1. aqueous cleavage of the Al-O bond of [AlF2(H2O)3-OH2]⁺ by water, microsolvated by 3 additional waters, water exchange in pure water: PBE0-D3(BJ)/SMD//B3LYP-D4 (remark: this method missed its lab check) Gibbs energy of the reactant complex relative to the separated reactants (25 °C) -11.4 kJ/mol, Gibbs energy of the transition state relative to the separated reactants (Al-O breaks, 25 °C) 18.9 kJ/mol, Gibbs energy of the product complex relative to the separated reactants (25 °C) -11.5 kJ/mol
2. aqueous cleavage of the In-N bond of [In(OH)3-NH2]⁻ (a cluster model of InN in an alkali) by F⁻, 3 additional explicit H₂O, etchant at 1 mol L⁻¹, path starting with binding of the new group at the metal center: DLPNO-CCSD(T)/CBS//B3LYP-D4 plus ωB97M-V/SMD solvation (remark: this method missed its lab check; continuum solvation is poor at so high a charge; includes the metal's uptake of water; the metal may hold too few waters) Gibbs energy of the reactant complex relative to the separated reactants (25 °C) -11.4 kJ/mol, Gibbs energy of the first transition state relative to the separated reactants (In-F forms, 25 °C) 7.7 kJ/mol, Gibbs energy of the intermediate relative to the separated reactants (with the bond whole and a new group other than water on the metal, 25 °C) -13.7 kJ/mol, Gibbs energy of the second transition state relative to the separated reactants (In-N breaks, 25 °C) 12.0 kJ/mol, Gibbs energy of the product complex relative to the separated reactants (25 °C) -4.2 kJ/mol
3. the aqueous cleavage of the Hf-O bond of Hf(OH)3-OHf(OH)3 (a cluster model of HfO2) by H2SO4, 3 further explicit waters, etchant at 1 mol/L, its parts already together, a path on which the metal first binds the new group: r2SCAN-D4/SMD//B3LYP-D4 (remark: this method missed its lab check; includes the metal's uptake of water; the metal may hold too few waters; forms with a further bridge, which can be much lower, were left out) Gibbs energy of the reactant complex relative to the separated reactants (25 °C) -131.7 kJ/mol, Gibbs energy of the first transition state relative to the separated reactants (Hf-O forms, 25 °C) -106.9 kJ/mol, Gibbs energy of the first intermediate relative to the separated reactants (with the bond whole and a new group other than water on the metal, 25 °C) -165.6 kJ/mol, Gibbs energy of the second intermediate relative to the separated reactants (with the bond whole and a new group other than water on the metal, 25 °C) -122.7 kJ/mol, Gibbs energy of the third transition state relative to the separated reactants (Hf-O breaks, 25 °C) -113.3 kJ/mol, Gibbs energy of the product complex relative to the separated reactants (25 °C) -149.5 kJ/mol
4. the aqueous cleavage of the Ga-O bond of [Ga(OH)3-OSi(OH)3]⁻ (a cluster model of a silicate of Ga) by acid hydrolysis with H3O⁺, 3 further explicit waters, etchant at 1 mol/L, hydrolysis: ωB97M-V/C-PCM//B3LYP-D4 (remark: this method missed its lab check; includes the metal's uptake of water; the metal may hold too few waters; forms with a further bridge, which can be much lower, were left out) Gibbs energy of the reactant complex relative to the separated reactants (25 °C) -38.6 kJ/mol, Gibbs energy of the transition state relative to the separated reactants (Ga-O breaks, 25 °C) -8.2 kJ/mol, Gibbs energy of the product complex relative to the separated reactants (25 °C) -20.5 kJ/mol
5. acid hydrolysis of the Y–O bond in the Y2O3 cluster model Y(OH)F(H2O)-OY(OH)2(H2O) by aqueous H3O⁺, 3 more waters included explicitly, 1 mol dm⁻³ etchant, proceeds by hydrolysis: PBE0-D3(BJ)/SMD//B3LYP-D4 (remark: this method missed its lab check; includes the metal's uptake of water; the metal may hold too few waters; forms with a further bridge, which can be much lower, were left out) Gibbs energy of the reactant complex relative to the separated reactants (25 °C) -104.6 kJ/mol, Gibbs energy of the transition state relative to the separated reactants (Y-O breaks, 25 °C) -60.2 kJ/mol, Gibbs energy of the product complex relative to the separated reactants (25 °C) -76.0 kJ/mol
6. aqueous oxidation of the Si-Si bond of Si(SiH3)(CH3)(OH)-SiH3 (a cluster model of silicon with carbon) by HO2⁻, explicit solvation by 3 extra waters, 1 molar etchant, oxidation in more than one elementary step: r2SCAN-D4/SMD//B3LYP-D4 (remark: this method missed its lab check) Gibbs energy of the reactant complex relative to the separated reactants (25 °C) -14.1 kJ/mol, Gibbs energy of the first transition state relative to the separated reactants (Si-O forms, 25 °C) 29.9 kJ/mol, Gibbs energy of the intermediate relative to the separated reactants (adduct, 25 °C) 12.0 kJ/mol, Gibbs energy of the second transition state relative to the separated reactants (Si-O forms, Si-Si breaks, O-O breaks and H transfer, 25 °C) 1.2 kJ/mol, Gibbs energy of the product complex relative to the separated reactants (25 °C) -531.8 kJ/mol
7. H3PO4-assisted hydrolysis of the Si–N bond in the SiCN cluster model Si(OH)3-N(CH3)2 in aqueous solution, 1 M etchant, 3 more waters treated explicitly, associative channel: PBE0-D3(BJ)/SMD//B3LYP-D4 (remark: this method missed its lab check) Gibbs energy of the reactant complex relative to the separated reactants (25 °C) -29.2 kJ/mol, Gibbs energy of the first transition state relative to the separated reactants (Si-O forms, 25 °C) -5.1 kJ/mol, Gibbs energy of the first intermediate relative to the separated reactants (adduct, 25 °C) -12.1 kJ/mol, Gibbs energy of the second intermediate relative to the separated reactants (adduct, 25 °C) -16.9 kJ/mol, Gibbs energy of the third transition state relative to the separated reactants (Si-N breaks and H transfer, 25 °C) -4.6 kJ/mol, Gibbs energy of the product complex relative to the separated reactants (25 °C) -105.6 kJ/mol
8. aqueous cleavage of the Si-O bond of Si(CH3)2-O in the ring Si(CH3)2O(SiH2O)2 (a cluster model of a low-k organosilicate) by acid hydrolysis with H3O⁺, 3 additional explicit water molecules, 1 M etchant, direct pathway without adduct formation: LC-ωPBE-D3(BJ)/SMD//B3LYP-D4 (remark: this method missed its lab check; probably too high, as the hydronium must stay beside the bond) Gibbs energy of the reactant complex relative to the separated reactants (25 °C) 33.5 kJ/mol, Gibbs energy of the transition state relative to the separated reactants (Si-O forms, Si-O breaks and 2 H transfers, 25 °C) 103.5 kJ/mol, Gibbs energy of the product complex relative to the separated reactants (25 °C) 42.9 kJ/mol